Simulation summary

Compound	Case	Theory	Remark	W 4f7/2 BE (vs. EF, one-point calibration to experiment) [eV]	W 4f7/2 chemical shift referenced to the substrate's own W 4f7/2 line [eV]
O-covered W(110) (0.50 ML, threefold sites, 2×1)	surface W atom (bonded to O and 10 W, and to S of the adsorbate; 1.1 Å below the adsorbate-free surface's top heavy atom) beside the adsorbed product of the step H2S → SH* + H* (H2S dissociates at a bond to H), adsorbate coverage of 0.88 per nm²	PBEsol ΔSCF on r2SCAN+rVV10 geometries	its lab check passed, but had no case like this; the product may have lower forms	31.55	0.16